First-principles data

formula & symmetry & functional & mixing enthalpy with respect to P3m1 PbHgS$_{2}$ and P3m1 PbHgSe$_{2}$ [meV per atom] \\
\hline
PbHgSeS & Pm & PET-MAD-S 1.6 (machine-learned potential) & 4.118 \\
Pb$_{2}$Hg$_{2}$SeS$_{3}$ & P3m1 & hybrid DFT (HSE06) & 3.940 \\